Mg3Pt2Zn2 intermetallic (C2/m, no. 12) by r2SCAN -> absorption of a small sphere in water (400 to 700 nm) 32 μm²/μm³, absorption of a small sphere in water (700 to 1350 nm) 2.2 μm²/μm³
thallium mercury palladium bromide Tl2Hg2PdBr8 (C2/m, no. 12) by r2SCAN+rVV10 -> mean Bader charge (Tl) 0.72 e, mean Bader charge (Hg) 0.71 e, mean Bader charge (Pd) 0.46 e, mean Bader charge (Br) -0.42 e
La12Cu5Sn intermetallic (Immm, no. 71) by r2SCAN -> states at Fermi level with spin-orbit coupling 0.97 per eV per atom
SrSn2Br6·5H2O (C2/c, no. 15) by r2SCAN+rVV10 -> mean Bader basin volume (Sr) 17.1 Å³, mean Bader basin volume (Sn) 24.8 Å³, mean Bader basin volume (O) 17.3 Å³, mean Bader basin volume (H) 2.4 Å³, mean Bader basin volume (Br) 36.2 Å³
barium manganese zirconium sulfide Ba2MnZrS5 (Cmc21, no. 36) by r2SCAN+rVV10 -> shear modulus 26.1 GPa, Young's modulus 66.5 GPa, Poisson ratio 0.28, density 4.29 g/cm³, hydrostatic bulk modulus 48.9 GPa, universal anisotropy index 0.49
vanadium fluoride VF4 (Cmmm, no. 65) by r2SCAN+U+rVV10 -> mean electron effective mass 20.00 m_e
Mn2NbAl (Fm-3m) by r2SCAN -> site moments (Mn) 3.30 μB, site moments (Nb) -0.99 μB, site moments (Al) -0.08 μB
CePuPBr2 (P3m1, no. 156) by r2SCAN+rVV10 -> states at Fermi level with spin-orbit coupling 0.69 per eV per atom
C12H14CaN4O8 (C2/c, no. 15) by HSE06 -> calculated least direct gap 4.69 eV, calculated band gap with spin-orbit coupling 4.65 eV
Cu13CrGe3S16 (P-43n) by r2SCAN -> formation energy -0.45 eV/atom
KCuAm2Se4 (Cmcm) by r2SCAN+rVV10 -> states at the Fermi level 0.64 per eV per atom
TiPt5Al intermetallic (P4/mmm, no. 123) by r2SCAN -> field gradient Vzz (Ti) -1.12 ×10²¹ V/m², field gradient's asymmetry (Ti) 0.00, quadrupole coupling size (Ti) 6.67 MHz, highest NQR line (Ti) 1.43 MHz, field gradient Vzz (Al) 0.00 ×10²¹ V/m²
francium iron telluride FrFe2Te3 (Cmcm, no. 63) by r2SCAN+rVV10 -> electrons per atom (filled shells, Fe 3d) 6.5, band centre from the valence band top (filled shells, Fe 3d) -3.17 eV, electrons per atom (filled shells, Te 5s) 1.9, band centre from the valence band top (filled shells, Te 5s) -10.83 eV, electrons per atom (filled shells, Te 5p) 4.7, band centre from the valence band top (filled shells, Te 5p) -2.22 eV
calcium magnesium scandium telluride Ca3MgSc3Te8 (R-3m, no. 166) by r2SCAN+rVV10 (remark: metallic, and in good metals electrons carry most of the heat) -> bulk over shear modulus 1.59, longitudinal sound speed 4.23 km/s, transverse sound speed 2.48 km/s, mean sound speed 2.75 km/s, Debye temperature 264 K, minimum lattice thermal conductivity 0.53 W/(m K)
Ag2ZnIn intermetallic (P4/mmm, no. 123) by r2SCAN -> field gradient Vzz (In) -3.02 ×10²¹ V/m², field gradient's asymmetry (In) 0.00, quadrupole coupling size (In) 56.4 MHz, highest NQR line (In) 9.41 MHz
NbCoAuZn (P4mm) by r2SCAN -> resistivity times mean free path along worst axis 27.3 ×10⁻¹⁶ Ω m²
Mn4Pd5In (Pmmm) by r2SCAN -> mean Bader basin volume (Mn) 11.6 Å³, mean Bader basin volume (Pd) 18.1 Å³, mean Bader basin volume (In) 15.9 Å³
lanthanum rhodium palladium antimonide La2RhPd3Sb4 (P-4m2, no. 115) by r2SCAN -> unscreened plasma energy of free electrons 3.66 eV, least unscreened plasma energy over polarisations 2.82 eV, lowest plasmon 14.16 eV, sunlight absorbed by an opaque piece 45 %, daylight through a 10 nm film 31 %, width of hyperbolic range 0.00 eV
barium gold antimonide Ba3Au4Sb4 (C2/m, no. 12), Mössbauer signal from 121Sb nuclei by r2SCAN+rVV10 -> mean isomer shift against InSb 0.43 mm/s
potassium thallium silver bromide K3Tl3AgBr8 (C2/m, no. 12) by r2SCAN+rVV10 -> energy above hull 80 meV/atom, cohesive energy 2.84 eV/atom, density 4.46 g/cm³, formation energy with spin-orbit coupling -1.143 eV/atom
scandium hafnium bismuth antimonide Sc2Hf2BiSb (I4mm, no. 107) by r2SCAN -> bulk modulus 89 GPa
thallium silver titanium selenide TlAg3TiSe4 (P-43m, no. 215) by r2SCAN+rVV10 -> band centre from the valence band top (filled shells, Ti 3d) -2.32 eV, electrons per atom (filled shells, Se 4p) 4.7, band centre from the valence band top (filled shells, Se 4p) -2.80 eV
Sc2MgZn5 intermetallic (Amm2, no. 38) by r2SCAN -> states at the Fermi level 0.46 per eV per atom
Ni2SbO3 (P-1, no. 2) by r2SCAN+U -> mean electron effective mass 0.74 m_e
CaMnGe2O7 (C2, no. 5) by r2SCAN+U -> energy above hull 84 meV/atom, density 4.51 g/cm³
C16H16CuN2S4 (P21/c, no. 14) by r2SCAN+rVV10 -> energy above hull 183 meV/atom, cohesive energy 4.80 eV/atom, density 1.64 g/cm³
PdIn4Ga intermetallic (I41/amd, no. 141) by r2SCAN -> states at the Fermi level per eV per atom of its element (Pd 4d) 0.16, states at the Fermi level per eV per atom of its element (In 5s) 0.11, states at the Fermi level per eV per atom of its element (In 5p) 0.26, states at the Fermi level per eV per atom of its element (Ga 4s) 0.047, states at the Fermi level per eV per atom of its element (Ga 4p) 0.28
francium rubidium ytterbium fluoride Fr2RbYbF6 (Fm-3m, no. 225) by r2SCAN shifted to the HSE06 gap -> onset of direct absorption at 10 per μm 10.22 eV, direct absorption at 589 nm 0.00 per μm, efficiency of an ideal solar cell 0.5 μm thick by direct absorption 0.0 %
CaLaCuZn intermetallic (F-43m, no. 216) by r2SCAN -> shear modulus 24.7 GPa, Young's modulus 63.3 GPa, Poisson ratio 0.28, density 5.28 g/cm³, hydrostatic bulk modulus 48.1 GPa, universal anisotropy index 0.03
W3Rh5 intermetallic (Amm2, no. 38) by r2SCAN -> mean Bader basin volume (W) 13.7 Å³, mean Bader basin volume (Rh) 14.7 Å³
iron titanium oxide FeTiO3 (Cc, no. 9) by HSE06 -> calculated band gap 2.22 eV
Sr5Pa3O12 (P-62m) by r2SCAN -> shear modulus 52.6 GPa, Young's modulus 134 GPa, Poisson ratio 0.27, density 6.77 g/cm³, hydrostatic bulk modulus 94.4 GPa, universal anisotropy index 0.36